With PBEsol, we obtain for a La atom occupying a Sr lattice site in Sr2Pd4InAs3 (#21) (1 in 6) a substitutional energy of -0.76 eV.

With r2SCAN, we obtain for the (101) surface of Rh2In2Sn (P4/mbm) (11.4 Å film) a work function φ of 4.49 eV.

With r2SCAN, we obtain for a B atom occupying a N lattice site (next to 4 Ti and 2 Zr) in ZrTi2MoN2 (#10) (1 in 8) a substitutional energy of 3.54 eV.

With r2SCAN, we obtain for a neutral Cu-on-Ir antisite in IrCuO4 (I41md) (24-atom cell) an electronic density of states near the Fermi level (within about 0.4 eV) of 0.630 states/eV per atom.